First-principles data

When CsHfReN4 (space group P63) is calculated with r2SCAN+rVV10, the energy relative to competing phases is 81 meV per atom.
We ran r2SCAN meta-GGA on WTa₁₁TiSi₃B₁₄ (space group Pmmn) and found that its energy relative to competing phases is 14 meV per atom, its cohesive energy is 7.49 eV per atom and its density of states at the Fermi energy is 0.20 per eV per atom.
When Ba₂InBi₂F (barium indium bismuth fluoride) (space group P4₂/mcm) is calculated with r2SCAN+rVV10 (remark: with spin-orbit coupling), the energy relative to competing phases is 32 meV per atom.
We ran r2SCAN+rVV10 on BaSr3Te2Se2 (space group P4/nmm) and found that its energy relative to competing phases is 36 meV per atom.
When Na₃Ti₈B₁₈ (sodium titanium boride) (space group P6̄m2) is calculated with r2SCAN+rVV10, the energy relative to competing phases is 45 meV per atom.
When Zr4Au2C3 (space group R-3m) is calculated with r2SCAN meta-GGA (remark: with spin-orbit coupling), the energy relative to competing phases is 42 meV per atom.
When LiSbP₂O₈ (space group C2/m) is calculated with r2SCAN meta-GGA, the energy relative to competing phases is 26 meV per atom.
We ran r2SCAN+rVV10 on BeAg₂SiSe₂S₂ (space group Pc) and found that its energy relative to competing phases is 50 meV per atom.
When Ge₃SeS₂ (space group Pnma) is calculated with r2SCAN+rVV10, the energy relative to competing phases is 22 meV per atom.
When Hf₆Ta₃Sn₄C₆ (hafnium tantalum tin carbide) (space group P3̄m1) is calculated with r2SCAN meta-GGA, the energy relative to competing phases is 47 meV per atom and the density of states at the Fermi energy is 0.31 per eV per atom.
When Na3Mg4Au3Sb2O12 (space group C2/m) is calculated with r2SCAN meta-GGA, the energy relative to competing phases is 0 meV per atom.
We ran r2SCAN meta-GGA on V₇TaAl₆Ga₃Zn₁₄CuN₃₂ (space group P1) and found that its energy relative to competing phases is 24 meV per atom.